Within r2SCAN+rVV10//rev-vdW-DF2, AlH(CH3)2 adsorbed on Al/Ir-terminated IrAl(110) precovered with 2.9 CH2CHCH2 per nm² (1.02 nm² cell) (remark: the same calculation in rev-vdW-DF2 missed its lab check on clean surfaces) is found to have a surface binding energy of the adsorbate, E_b (negative if bound) of -3.30 eV.

NH2 on clean Ru(10-10) (adsorbed without dissociation, 1.09/nm²) was studied in vdW-DF2 (remark: the same calculation in r2SCAN+rVV10 missed its lab check), where its adsorption energy, negative when adsorption is favourable equals -3.07 eV.

Within optB88-vdW//rev-vdW-DF2, MoCp(CO)2(NO) adsorbed on Mo(110) precovered with 4.6 O per nm² (1.75 nm² cell) (remark: the same calculation in rev-vdW-DF2 missed its lab check on clean surfaces) is found to have a surface binding energy of the adsorbate, E_b (negative if bound) of -5.81 eV.

Within RPBE-D3//r2SCAN+rVV10, N2H4 adsorbed on bare rutile SnO2(110) (coverage 0.78 per nm², intact) (remark: depends on the slab's thickness) is found to have an adsorption energy, negative when adsorption is favourable of -1.97 eV.